Computed values

Q: What does transition-state theory on RPBE with r2SCAN+rVV10's prefactor give for a Ti monomer on W(110) (remark: the same calculation in r2SCAN+rVV10 missed its lab check on barriers)?
A: The per-path rate constant for hopping in the lowest-barrier direction at 25 °C is 33000 s⁻¹, the per-path rate constant for hopping in the lowest-barrier direction at 100 °C is 1.3e+06 s⁻¹, the per-path rate constant for hopping in the lowest-barrier direction at 250 °C is 8.8e+07 s⁻¹ and the per-path rate constant for hopping in the lowest-barrier direction at 400 °C is 9.1e+08 s⁻¹.

Q: What does LAK on r2SCAN geometries give for an H atom (neighbours Ga at 1.65 Å (which has 4 O), Ga at 1.70 Å (4 O); nearest O at 2.35 and 2.46 Å) at an O vacancy holding one H (charge 0; as H on metal; the missing O was bonded to 3 Ga; nearest metals Ga at 1.7 Å, Ga at 1.8 Å, Ga at 2.4 Å, Ga at 3.0 Å and Ga at 3.2 Å) in Ga2O3 with an amorphous structure (remark: not checked against measurements; a learned potential made the glass; this form is never the stable one in HSE06)?
A: The ¹H a_iso is -0.3 MHz, the smallest-magnitude principal value of the ¹H hyperfine tensor is -1.0 MHz, the intermediate-magnitude principal value of the ¹H hyperfine tensor is -1.5 MHz and the ¹H hyperfine coupling tensor principal component (largest in magnitude) is 1.5 MHz.

Task: estimate the PBEsol result for the band of the antisymmetric C-H stretch of CH2 bonded to two C (mixed with the antisymmetric C-H stretch of CH2 bonded to C and Si; one mode per cell) at the reacting site after the step O-H* + Si(nPr)Cl3 → O-Si(nPr)Cl2* + HCl on amorphous SiO2 with 4.1 OH per nm² (1.5 nm² cell) (remark: not checked against measurements; one small patch, and a learned potential made the glass; the product may have lower forms; rough, from few k-points).
Answer: in-plane IR intensity per cell (x + y) 0.5 km/mol

Q: What does r2SCAN + T-matrix and Boltzmann transport give for iron on the indium site in zinc-blende indium monophosphide (charge state 0, 5 unpaired spins) (remark: this method missed its lab check; leaves out scattering by the defect's spin or reorientation)?
A: The κph (T = 300 K, n_def = 1 × 10¹⁷ cm⁻³) is 64.1 W/m-K, the lattice thermal conductivity at 300 K for a defect concentration of 1 × 10¹⁸ cm⁻³ is 63.5 W/m-K, the kL (300 K, defect conc. 1e19 cm⁻³) is 57.9 W/m-K, the lattice thermal conductivity at 300 K for a defect concentration of 1 × 10²⁰ cm⁻³ is 36.2 W/m-K and the lattice thermal conductivity at 300 K for a defect concentration of 1 × 10²¹ cm⁻³ is 15.1 W/m-K.

Task: estimate the r2SCAN+rVV10 result for polar orthorhombic (Pca21) ZrO2 with Gd on 6.25% of the cation sites and compensating vacancies on 1.56% of the O sites ((001) film at -1% biaxial strain, one quasi-random Zr30Gd2O63 cell) (remark: not checked against measurements; 4f levels left out).
Answer: calculated band gap (counting any defect levels) 3.99 eV

Task: estimate the r2SCAN on r2SCAN+rVV10 geometries result for one Ne atom in amorphous Si36F8O68 representing fluorosilicate glass (SiOF) with 7 at.% F (remark: not checked against measurements; the glass is a bond-switching model; in some cells the top is approximate, as no saddle converged).
Answer: median Ea for permeation (highest transition state on the easiest route through the glass vs. the free gas, n = 5 cells) 0.26 eV and median migration energy Em of 5 model cells (deepest site to the peak of the lowest-barrier path across the glass) 0.33 eV

Q: What does PBEsol give for the band of the O-H stretch of OH bonded to Ge (3 modes per cell) at the reacting site before the step O-H* + MoO2Cl2 → O-MoO2Cl* + HCl on Ge(100)-(2×1), with one OH and one H on each dimer, and every OH on the same side of the row (1.3 nm² cell) (remark: not checked against measurements; rough, from few k-points)?
A: The in-plane IR intensity per cell (x + y) is 120 km/mol.

Q: What does scalar-relativistic MP2 give for the copper–rhodium neutral-atom pair in isolation (lowest-lying state found, measured from the free-atom dissociation limit) (remark: not checked against measurements; less sure, as one determinant describes the pair poorly)?
A: The two-body interaction energy at 0.5 Å separation is 2023.5 eV.

Task: estimate the HSE06 result for phosphorus on the antimony site in indium monoantimonide-I (remark: this method missed its lab check).
Answer: single stable charge state of the dopant 0.00 e

Task: estimate the r2SCAN+rVV10 result for ZnMe2 adsorbed on Si(100)-(2×1), with one H on each dimer atom (coverage 0.85 per nm², intact) (remark: at best metastable, as a reacted form is lower in r2SCAN+rVV10).
Answer: Q_Bader(adsorbate), net -0.02 e and VL shift upon adsorption 0.03 eV

Task: estimate the r2SCAN+rVV10 with HSE06 band edges result for interstitial Si in GeAsSe (space group Pnna) (with the pure elements as reservoirs) (remark: a lower state may be missing; the guest may have taken a host atom's site; not checked against measurements).
Answer: formation energy with the Fermi level at midgap 2.11 eV and defect charge state q (EF at midgap) 0.00 e

Q: What does rev-vdW-DF2 give for SiH3CH2CHCH2(ads) → CH2CHCH2(ads) + SiH3(ads) on PtSi(011) with Si termination, axes b < a < c (remark: not checked against measurements)?
A: The energy change of the surface reaction, each species adsorbed on its own is -0.53 eV.

Q: What does DLPNO-CCSD(T)/CBS//B3LYP-D4 plus ωB97M-V/SMD solvation give for the solution-phase oxidation by HO2⁻ of the Si–Si linkage in SiHF2–SiH3 (a cluster mimicking silicon, with water as solvent) (multistep oxidation in 1 M etchant with 3 extra explicit solvent waters) (remark: this method missed its lab check; the change with temperature is unreliable; another path, with a much lower barrier, may be taken instead)?
A: The per-bond log10 TST rate (rate in s⁻¹) for 1 M etchant at T = 80 °C is 7.6.

Task: estimate the r2SCAN result for an In atom (bonded to 6 O at 2.06 to 2.41 Å) in InGaZnO4 with an amorphous structure (quenched structure 3, no defects) (remark: such values missed their lab check, which had only other elements; a learned potential made the glass; the sign means little, as η is near 1).
Answer: ¹¹⁵In NMR quadrupolar coupling parameter C_Q -286 MHz and EFG tensor asymmetry 0.90

Q: What does transition-state theory on r2SCAN+rVV10 give for one Ne atom in amorphous SiBCN with 8% H (modelled as Si28B24N54C8H10) (remark: not checked against measurements; the glass is a bond-switching model; uncertain by an order of magnitude or more; a real film may be far more permeable; in some cells the top is approximate, as no saddle converged)?
A: The log₁₀[P/(mol m⁻¹ s⁻¹ Pa⁻¹)] for the dilute gas at 25 °C, 5-cell median is -20.6, the log₁₀[P/(mol m⁻¹ s⁻¹ Pa⁻¹)] for the dilute gas at 200 °C, 5-cell median is -18.1 and the log₁₀[P/(mol m⁻¹ s⁻¹ Pa⁻¹)] for the dilute gas at 400 °C, 5-cell median is -16.7.

Task: estimate the HSE06 on r2SCAN geometries result for an In atom (neighbours O at 2.07, 2.09, 2.14, 2.25 and 2.29 Å; nearest metal Ga at 3.02 Å; 5.42 Å from the defect) at an O vacancy (charge +1; the missing O was bonded to 2 In, 1 Ga and 1 Zn; nearest metals Ga at 1.8 Å, Zn at 1.9 Å, In at 2.7 Å, In at 2.7 Å and Zn at 3.3 Å) in amorphous In-Ga-Zn oxide (In:Ga:Zn = 2:1:2) (remark: a learned potential made the glass; this form is never the stable one in HSE06).
Answer: spin-up minus spin-down s-electron count in the atomic PAW sphere 0.001 electrons, p spin population ρp inside the atom's PAW sphere 0.000 electrons and local d spin magnetization in the PAW sphere 0.000 electrons

Task: estimate the HSE06 on r2SCAN geometries result for an O atom (bonded to 3 In; 4.00 Å from the defect) at interstitial H (charge -1; as H on metal; nearest metals In at 1.8 Å, In at 1.9 Å, Zn at 3.1 Å, In at 3.3 Å and Ga at 3.3 Å) in amorphous In-Ga-Zn oxide (In:Ga:Zn = 4:1:1) (remark: such values missed their lab check; a learned potential made the glass; usually not the lowest form at this charge).
Answer: oxygen-17 quadrupolar coupling C_Q 4.05 MHz

Q: What does r2SCAN+rVV10 on r2SCAN geometries give for interstitial Sb in amorphous SiO2 (total charge -1, EF halfway between the band edges, sample mean over cells with the metal at each cell's lowest-energy site) (remark: not checked against measurements; a learned potential made the glass)?
A: The solution energy relative to bulk Sb is 4.36 eV and the E_sol (ref. free Sb atom) is 1.56 eV.

Task: estimate the r2SCAN result for an O atom (bonded to 1 In and 3 Zn; 3.64 Å from the defect) at an O vacancy (charge +2; the missing O was bonded to 3 In; nearest metals In at 2.1 Å, In at 2.3 Å, In at 2.9 Å, Zn at 2.9 Å and Zn at 3.1 Å) in In-Zn-O in the amorphous phase (In:Zn at. ratio 1:5) (remark: such values missed their lab check; a learned potential made the glass; includes a lasting rearrangement of the glass).
Answer: oxygen-17 quadrupolar coupling C_Q -1.86 MHz and EFG tensor asymmetry 0.56

Task: estimate the r2SCAN result for Pca2₁ HfO2 with 3.12% Ba on cation sites, compensated by vacancies on 1.56% of O sites ((001) film biaxially strained by -2%, one Hf31BaO63 SQS, P reversal in 32 f.u., lowest path found, path unconstrained) (remark: not checked against measurements; the path passes a structure below both polar states).
Answer: energy barrier for polarization reversal 30.9 meV per formula unit

Task: estimate the PBE0-D3(BJ)/SMD//B3LYP-D4 result for the aqueous cleavage of the Ge-Si bond of GeH-Si at a corner of a ten-atom cage cut from silicon and capped with H, as on a (111) face, with Si elsewhere (a cluster model of SiGe) by F⁻ (with 3 extra explicit water molecules and 1 M etchant, via a direct route with no adduct, other than the lowest route identified) (remark: this method missed its lab check; rough, as a constrained structure stands in for a saddle; ωB97M-V's barriers for Ge and SiGe are far above those from measured etch rates).
Answer: Gibbs free energy barrier at 25 °C (largest rise from the reactants or any preceding minimum) 177.6 kJ/mol

Task: estimate the rev-vdW-DF2 result for splitting of Ti(NH2)Cl* into TiCl* + NH2* on the mixed nitrogen/titanium-terminated TiN(100) surface (remark: this method missed its lab check).
Answer: Ea from the adsorbed reactant 2.07 eV

Task: estimate the r2SCAN+rVV10 result for Cl2 on the clean rutile TiO2(110) surface (adsorbed without dissociation, 0.87/nm²).
Answer: Q_Bader(adsorbate), net 0.05 e and VL shift upon adsorption -0.39 eV

Q: What does rev-vdW-DF2 give for an adlayer of iPr-amd on Si-terminated CoSi2(111) (1.49 nm² cell, iPr-amd: N,N'-diisopropylacetamidinate)?
A: The surface work function at 2.7 adsorbates/nm² is 4.07 eV and the q_Bader per adsorbate (average, 2.7 nm⁻²) is -0.79 e.